Simulation summary

r2SCAN meta-GGA predicts that V4AuAlSi2 [P-6m2] has an elastic modulus C33 of 219.5 GPa, an elastic modulus C44 of 86.44 GPa and an isotropic Poisson ratio (VRH) of 0.383.